Calculated properties

Hf2SnS6 [P-3m1], neutral S vacancy (V_{S}) (site 1 of 3), 36 atoms per supercell; r2SCAN+D3(BJ) (remark: doubtful: the moment doesn't fit the electron count, so bands are partly filled on this k-mesh); net spin moment of the cell 1.154 μB; largest spin moment on one atom 0.157 μB
Na3Sb [Cmcm], neutral Sb vacancy (V_{Sb}), (11-20)-oriented, in-plane biaxial strain of -1.2%, supercell size 32 atoms; DFT-PBE (remark: doubtful: the moment doesn't fit the electron count, so bands are partly filled on this k-mesh); net spin moment of the cell 0.739 μB; largest spin moment on one atom 0.101 μB
ordered In0.5Al1.5O3 [R3], Pb at the Al position (Pb_{Al}) (site 3 of 3), on 1 of 12 sublattice sites; DFT-PBEsol; net spin moment of the cell 0.926 μB; largest spin moment on one atom 0.239 μB
ordered In0.5Al0.5P0.5Sb0.5 [Pmm2], neutral Sb vacancy (V_{Sb}), 32 atoms per supercell; DFT (LDA); net spin moment of the cell 0.961 μB; largest spin moment on one atom 0.213 μB
ordered CdSe0.5Te0.5 [P3m1], Bi at the Te position (Bi_{Te}), on 1 of 9 sublattice sites; r2SCAN+D3(BJ) (remark: doubtful); net spin moment of the cell 1 μB
ordered Hf0.5Zr0.5O2 [P-4m2], Bi at the Zr position (Bi_{Zr}), on 1 of 4 sublattice sites; DFT-PBE; net spin moment of the cell 1 μB; largest spin moment on one atom 0.164 μB
ordered PbS0.5Te0.5 [R-3m], As at the Te position (As_{Te}), 14.3% As doping; DFT-PBEsol (remark: doubtful); net spin moment of the cell 0.001 μB; largest spin moment on one atom 0.000 μB
K5Cl4I [C2/m], neutral K interstitial, 30-atom cell; DFT (LDA) (remark: doubtful: the moment doesn't fit the electron count, so bands are partly filled on this k-mesh); net spin moment of the cell 0.554 μB; largest spin moment on one atom 0.085 μB